When monoclinic Sr₂Cu₂US₅ [C2/m] (temperature: 300 K) is calculated with DFT-r2SCAN, the median v_g (heat carriers, lowest-κ direction) is 1.5 km/s and the median lifetime of phonons carrying heat along the worst-conducting direction is 16 ps. We ran r2SCAN+rVV10 on hexagonal KAs₄O₆I [P6/mmm] (temperature: 300 K) and found that its median v_g of heat-carrying phonons along the κ_max direction is 2.5 km/s and its median heat-carrier lifetime in the most thermally conductive direction is 1.9 ps. We ran r2SCAN+rVV10 on monoclinic Y₂NBr₂Cl [C2/m] (temperature: 600 K) and found that its median v_g of heat-carrying phonons along the κ_max direction is 1.9 km/s and its median heat-carrier lifetime in the most thermally conductive direction is 4.4 ps. We ran r2SCAN+rVV10 on Sn2Se3S [Pm] (at 600 K) and found that its median v_g (heat carriers, lowest-κ direction) is 1.3 km/s and its median lifetime of phonons carrying heat along the worst-conducting direction is 35 ps. When NaCuO2 [C2/m] (at 600 K) is calculated with DFT-r2SCAN, the median v_g (heat carriers, lowest-κ direction) is 1.8 km/s and the median lifetime of phonons carrying heat along the worst-conducting direction is 3.0 ps. We ran r2SCAN+rVV10 on Ge2SeS [P21/m] (at 600 K) and found that its median v_g of heat-carrying phonons along the κ_max direction is 1.7 km/s and its median heat-carrier lifetime in the most thermally conductive direction is 4.9 ps. When monoclinic PtSnS₄ [P2/m] (temperature: 300 K) is calculated with r2SCAN+rVV10, the median v_g (heat carriers, lowest-κ direction) is 1.2 km/s and the median lifetime of phonons carrying heat along the worst-conducting direction is 82 ps. When orthorhombic BaLaCuSe₃ [Pnma] (temperature: 300 K) is calculated with r2SCAN+rVV10, the median v_g (heat carriers, lowest-κ direction) is 1.5 km/s and the median lifetime of phonons carrying heat along the worst-conducting direction is 15 ps. We ran r2SCAN+rVV10 on orthorhombic Sr₂ZnSbP [Cmc2₁] (temperature: 300 K) and found that its median v_g of heat-carrying phonons along the κ_max direction is 1.5 km/s and its median heat-carrier lifetime in the most thermally conductive direction is 10 ps. When SbPoCl [P63mc] (at 300 K) is calculated with r2SCAN+rVV10, the median v_g of heat-carrying phonons along the κ_max direction is 1.1 km/s and the median heat-carrier lifetime in the most thermally conductive direction is 9.1 ps. We ran r2SCAN+U on monoclinic Mn₂Pd₃O₈ [C2/m] (temperature: 300 K) and found that its median v_g (heat carriers, lowest-κ direction) is 2.8 km/s and its median lifetime of phonons carrying heat along the worst-conducting direction is 32 ps. When orthorhombic aluminum tantalate [Pbcn] (temperature: 300 K) is calculated with DFT-r2SCAN, the median v_g (heat carriers, lowest-κ direction) is 2.4 km/s and the median lifetime of phonons carrying heat along the worst-conducting direction is 15 ps. When rhombohedral ordered Zr₀.₇₅Ti₀.₂₅S₂ [R-3m] (temperature: 300 K) is calculated with r2SCAN+rVV10, the median v_g of heat-carrying phonons along the κ_max direction is 3.5 km/s and the median heat-carrier lifetime in the most thermally conductive direction is 21 ps. We ran r2SCAN+U on MoO(PO4) [Cc] (at 600 K) and found that its median v_g of heat-carrying phonons along the κ_max direction is 2.9 km/s and its median heat-carrier lifetime in the most thermally conductive direction is 3.9 ps. When orthorhombic Sr₂ScAlS₅ [Cmc2₁] (temperature: 300 K) is calculated with DFT-r2SCAN, the median v_g of heat-carrying phonons along the κ_max direction is 1.7 km/s and the median heat-carrier lifetime in the most thermally conductive direction is 4.8 ps. When r-boron nitride [R3m] (temperature: 300 K) is calculated with r2SCAN+rVV10, the median v_g (heat carriers, lowest-κ direction) is 3.5 km/s and the median lifetime of phonons carrying heat along the worst-conducting direction is 27 ps. When monoclinic KCr₃S₅ [C2/m] (temperature: 300 K) is calculated with DFT-r2SCAN, the median v_g of heat-carrying phonons along the κ_max direction is 2.2 km/s and the median heat-carrier lifetime in the most thermally conductive direction is 7.1 ps. We ran r2SCAN+rVV10 on tetragonal AgAl₅Te₈ [P-42m] (temperature: 600 K) and found that its median v_g of heat-carrying phonons along the κ_max direction is 1.1 km/s and its median heat-carrier lifetime in the most thermally conductive direction is 7.8 ps. When AgGa3As2Se2 [P-4m2] (at 600 K) is calculated with DFT-r2SCAN, the median v_g (heat carriers, lowest-κ direction) is 1.6 km/s and the median lifetime of phonons carrying heat along the worst-conducting direction is 17 ps. We ran r2SCAN+rVV10 on CdI2-type titanium ditelluride (temperature: 600 K) and found that its median v_g of heat-carrying phonons along the κ_max direction is 1.7 km/s and its median heat-carrier lifetime in the most thermally conductive direction is 8.3 ps. We ran DFT-r2SCAN on tetragonal Y₂CuZnAs₂O₂ [P-4m2] (temperature: 300 K) and found that its median v_g of heat-carrying phonons along the κ_max direction is 2.0 km/s and its median heat-carrier lifetime in the most thermally conductive direction is 3.4 ps. We ran DFT-r2SCAN on Dy2O2(SO4) [C2/c] (at 300 K) and found that its median v_g (heat carriers, lowest-κ direction) is 1.6 km/s and its median lifetime of phonons carrying heat along the worst-conducting direction is 6.8 ps. We ran r2SCAN+rVV10 on monoclinic Ba₂CaGa₂As₄ [C2/m] (temperature: 600 K) and found that its median v_g of heat-carrying phonons along the κ_max direction is 1.4 km/s and its median heat-carrier lifetime in the most thermally conductive direction is 3.8 ps. When trigonal Na₂GeTeO₆ [P-31c] (temperature: 600 K) is calculated with DFT-r2SCAN, the median v_g (heat carriers, lowest-κ direction) is 2.1 km/s and the median lifetime of phonons carrying heat along the worst-conducting direction is 4.7 ps. We ran r2SCAN+U+rVV10 on scacchite (MnCl2) [R-3m] (at 300 K) and found that its median v_g (heat carriers, lowest-κ direction) is 1.5 km/s and its median lifetime of phonons carrying heat along the worst-conducting direction is 19 ps. When tetragonal Ge₃O₄ [P4₂/mbc] (temperature: 300 K) is calculated with DFT-r2SCAN, the median v_g of heat-carrying phonons along the κ_max direction is 2.7 km/s and the median heat-carrier lifetime in the most thermally conductive direction is 27 ps. We ran r2SCAN+U on CrSbO4 [Cmmm] (at 600 K) and found that its median v_g of heat-carrying phonons along the κ_max direction is 3.7 km/s and its median heat-carrier lifetime in the most thermally conductive direction is 5.8 ps. When orthorhombic Dy(SeO₃)Cl [Pnma] (temperature: 600 K) is calculated with DFT-r2SCAN, the median v_g (heat carriers, lowest-κ direction) is 1.5 km/s and the median lifetime of phonons carrying heat along the worst-conducting direction is 4.3 ps. We ran r2SCAN+rVV10 on monoclinic silicon ditelluride [P2₁/c] (temperature: 600 K) and found that its median v_g of heat-carrying phonons along the κ_max direction is 0.96 km/s and its median heat-carrier lifetime in the most thermally conductive direction is 6.4 ps. We ran r2SCAN+rVV10 on rhombohedral Sc₂GeBr₂ [R-3m] (temperature: 600 K) and found that its median v_g (heat carriers, lowest-κ direction) is 1.2 km/s and its median lifetime of phonons carrying heat along the worst-conducting direction is 20 ps. When hexagonal MnMoSe₄ [P-6m2] (temperature: 300 K) is calculated with r2SCAN+rVV10, the median v_g of heat-carrying phonons along the κ_max direction is 2.3 km/s and the median heat-carrier lifetime in the most thermally conductive direction is 34 ps. We ran r2SCAN+U on monoclinic YCo₃O₆ [C2/m] (temperature: 600 K) and found that its median v_g (heat carriers, lowest-κ direction) is 2.7 km/s and its median lifetime of phonons carrying heat along the worst-conducting direction is 7.8 ps.